Simulation summary

polar orthorhombic (Pca21) ZrO2 with Sn on 6.25% of the cation sites, (001) film, equibiaxial strain +2%, one SQS realization, cell contents Zr30Sn2O64 by r2SCAN+rVV10 => mean Bader charge on Sn atoms 2.57 e, mean Bader charge on Zr atoms 2.69 e, mean Bader charge on O atoms -1.34 e